Simulation summary

crystal, symmetry, theory, result
Mo2TaTi2, No. 166, OFR2, mass density 9.63 g/cm³; DOS at EF 1.22 per eV per atom
BiGaLaSb, No. 20, r2SCAN meta-GGA, mass density 7.70 g/cm³; E_hull (compound itself excluded from the hull) 28 meV atom⁻¹; cohesive energy of the solid 3.65 eV per atom; DOS at EF 0.17 per eV per atom